Calculated properties

GaPt6Y2 [C2/m, No. 12] | r2SCAN | 450 nm reflectance: 54 % | 550 nm reflectance: 57 % | 633 nm reflectance: 59 % | 650 nm reflectance: 59 %
Bi16Te3 [R-3m, No. 166] | r²SCAN+rVV10 | heat of formation: -0.07 eV/atom
Dy2Ir3Ge5 [Ibam] | r2SCAN | ε″ (interband, 0.5 eV): 62 | ε″ (interband, 0.75 eV): 31 | ε″ (interband, 1 eV): 20 | ε″ (interband, 1.25 eV): 18 | ε″ (interband, 1.5 eV): 19 | ε″ (interband, 2 eV): 13
C14H16O2 [P21, No. 4] | r²SCAN+rVV10 | density of states effective mass for electrons: 7.0 m_0 | 300 K effective density of conduction-band states N_C: 4.6e+20 cm⁻³ | energy separation to the next conduction band: 0.11 eV | effective hole mass: 6.6 m_0 | valence-band density-of-states effective mass: 6.9 m_0 | effective DOS N_v (T = 300 K): 4.6e+20 cm⁻³
BiCuMg [P63mc, No. 186] | r2SCAN | plasma frequency ω_p: 2.94 eV | v_F,rms: 6.31 ×10⁵ m/s | ρ_0λ product: 36.8 ×10⁻¹⁶ Ω m² | minimum plasma frequency: 2.89 eV | ħω_p (max): 3.03 eV | resistivity × MFP along the best axis: 35.0 ×10⁻¹⁶ Ω m²
NbP2S6 [P1, No. 1] | r²SCAN+rVV10 | K_0: 24 GPa
Ag3Mg5 [I4/mcm, No. 140] | r2SCAN | 400–700 nm absorption cross section per volume of a sphere in water in the small-particle limit: 7.7 μm²/μm³ | 700–1350 nm absorption cross section per volume of a sphere in water in the small-particle limit: 1.7 μm²/μm³
Ag5Cu2Ca4 [P2/m, No. 10] | r2SCAN | avg. Bader charge (Ca): 1.38 e | avg. Bader charge (Cu): -0.76 e | avg. Bader charge (Ag): -0.80 e
UCuBa2O6 [I4/mmm, No. 139] | r2SCAN | hole effective mass in the ab plane: 0.98 m_0 | effective hole mass along the crystallographic c axis: 35 m_0
Sn2RhLa [Cmcm, No. 63] | r2SCAN | heat of formation: -0.84 eV/atom
Ga3Pd4Sr2Si [P-4m2, No. 115] | r2SCAN | 450 nm reflectance: 54 % | 550 nm reflectance: 70 % | 633 nm reflectance: 73 % | 650 nm reflectance: 73 %
Ca2Au6In3 [Cmmm] | r2SCAN | volume per atom: 22.6 Å3/atom